First-principles data

Crystal; System; Functional; Remark; Result
Ti_2 cluster on monolayer MoS2; unreacted with the surface; PBEsol; "the same calculation in r2SCAN+rVV10 missed its lab check; rests on an intact structure that is metastable against reacting with the surface"; energy of the heaped or upright form less the flat-lying form 2.39 eV
parallel bilayer of MgCl2 on H-MoTe2 in AbA CaB stacking; sites lettered from the bottom, anions in capitals, strained to a common lattice; optB86b-vdW; not checked against measurements; "ΔV (top vacuum − bottom vacuum) 177.6 mV; interlayer shear mode frequency in the rigid-layer approximation 13.9 cm⁻¹; rigid-layer compressional mode frequency 33.3 cm⁻¹"